Simulation summary

| Formula | Symmetry | Case | Theory | Remark | ΔE_sub [eV] |
|---|---|---|---|---|---|
| Na3 Np1 O4 | Fmmm | N on the O site (N(O)) (site 2 of 3), 1 in 16 | r2SCAN meta-GGA | doubtful: it includes the strain energy of another functional's geometry | 3.71 |
| Pt3 Se8 Sn1 | C2/m | Ga on the Pt site (Ga(Pt)) (site 1 of 2), 1 in 6 | PET-OMat-S+D3(BJ) (machine-learned potential) | - | 0.07 |
| Pd5Cu3 | Cmmm | Li substituting for Cu (next to 2 Cu and 10 Pd), 1 in 12 | r2SCAN meta-GGA | - | -0.69 |
| Al3 As8 Ga2 In3 | Cm | Sn on the Al site (Sn(Al)) (site 1 of 3), 1 in 9 | r2SCAN+D3(BJ) | doubtful | 1.79 |
| Nb3 Ru1 | Fm-3m | Ti on the Nb site (Ti(Nb)) (next to 8 Nb), 1 in 24 | r2SCAN+D3(BJ)-ATM | - | 0.15 |
| Bi1 Ni2 Sc4 Zr1 | Fmmm | Ag on the Bi site (Ag(Bi)), 1 in 4 | r2SCAN+SOC | doubtful: it includes the strain energy of another functional's geometry | 1.27 |
| Al2 Ga4 P3 Sb3 | Pm | B on the Ga site (B(Ga)) (next to 1 P and 3 Sb), 1 in 8 | r2SCAN+D4+SOC | - | 1.12 |
| Al12 Mo1 | Im-3 | Nb on the Mo site (Nb(Mo)), 1 in 4 | DFT (PBEsol) | doubtful | 0.44 |
| LiNbO3-type zinc metagermanate | R3c | Se on the Ge site (Se(Ge)), 1 in 8 | AM05 | doubtful: it includes the strain energy of another functional's geometry | 4.22 |
| MoSi2-type Ti₂Pd | - | Y on the Ti site (Y(Ti)), 1 in 18 | DFT (PBEsol) | - | 0.97 |
| ordered Cd₀.₂Zn₀.₈O | I-4m2 | Ga on the Cd site (Ga(Cd)), 1 in 5 | r2SCAN meta-GGA | - | -1.59 |
| pentatitanium trisilicide | P6₃/mcm | Cr on the Ti site (Cr(Ti)) (15-fold site), 1 in 20 | PET-OMat-S (machine-learned potential) | - | 1.30 |
| Au1 Cu2 Zn1 | P4/mmm | Li on the Zn site (Li(Zn)), 1 in 8 | DFT (PBEsol) | - | -0.31 |
| Co2 Hf1 Si2 | I4/mmm | As on the Co site (As(Co)), 1 in 10 | r2SCAN+rVV10 | - | 3.40 |
| Cu5 Pt2 Zn1 | Pbam | Ga on the Cu site (Ga(Cu)) (site 3 of 3), 1 in 20 | DFT (PBEsol) | - | -0.87 |
| ordered Cd₀.₅Zn₀.₅Te | P1 | Cu on the Zn site (Cu(Zn)) (site 1 of 3), 1 in 6 | r2SCAN meta-GGA | - | 1.37 |
| Ba3 Nb2 O9 Sr1 | P-3m1 | Hf on the Nb site (Hf(Nb)), 1 in 4 | HSE06 hybrid DFT | doubtful: it includes the strain energy of another functional's geometry | 1.20 |
| Se4 Sn1 Tl2 Zn1 | I-42m | Cd on the Zn site (Cd(Zn)), 1 in 4 | PET-OMat-S (machine-learned potential) | - | 0.11 |
| Al1 Ti5 Zn2 | I4/mmm | Nb on the Ti site (Nb(Ti)) (next to 4 Al and 8 Ti), 1 in 20 | DFT-LDA | doubtful: it includes the strain energy of another functional's geometry | 0.13 |
| Co4 Ge4 Zr3 | C2/m | Zn on the Co site (Zn(Co)), 1 in 12 | AM05 | doubtful: it includes the strain energy of another functional's geometry | 0.48 |
| Pt1 Te6 V2 | - | As on the Te site (As(Te)) (next to 1 Pt and 2 V) in a sheet, 1 in 18 | PET-OMat-S (machine-learned potential) | - | 0.46 |
| Cr1 N2 Ti1 | P-3m1 | Mn on the Cr site (Mn(Cr)) (site 1 of 2), 1 in 12 | HSE06 hybrid DFT | not the ground state | 0.70 |
| ST12 germanium | - | Bi substitutional (Bi(Ge)) (site 1 of 2), 1 in 48 | r2SCAN+SOC | doubtful: it includes the strain energy of another functional's geometry | 1.32 |
| Co2 Ir1 Ti3 | P4/mmm | Mn on the Co site (Mn(Co)), 1 in 8 | r2SCAN meta-GGA | doubtful | 0.26 |
| Ag3 S3 Se1 V1 | R3m | Cd on the Ag site (Cd(Ag)), 1 in 12 | HSE06 hybrid DFT | - | -0.83 |
| hexagonal vanadium diboride | - | Br on the B site (Br(B)), 1 in 16 | GAM | - | 13.66 |
| Fe6CoPt | Pmmm | Ag substituting for Pt, 1 in 4 | PET-OMat-S (machine-learned potential) | - | 1.66 |
| Hg7 Se3 Te4 | Cm | Ag on the Hg site (Ag(Hg)) (site 6 of 7), 1 in 21 | r2SCAN meta-GGA | - | 0.54 |
| S7 Se1 Sn3 Ti1 | R3m | As on the S site (As(S)) (site 3 of 3), 1 in 14 | DFT-LDA | - | 1.43 |
| Ca3 Mg1 Sr1 | Pm-3m | Y on the Sr site (Y(Sr)), 1 in 6 | DFT (PBEsol) | - | 0.35 |
| Mo5Si3 | C2/c | Li substituting for Si (next to 8 Mo and 2 Si), 1 in 12 | DFT (PBEsol) | - | 1.81 |
| Ca5Ge3 | I4/mcm | As substituting for Ge (9-fold site), 1 in 12 | HSE06 hybrid DFT | doubtful: it includes the strain energy of another functional's geometry | -1.35 |